Simulation summary

cyclo[C(CHCH)CH(O)CHCHCHCH](ads) + O(ads) → cyclo[C(CHC)CH(O)CHCHCHCH](ads) + OH(ads) on Ru(10-15)
functional: RPBE//rev-vdW-DF2
transition-state energy relative to the separately adsorbed reactants: 1.34 eV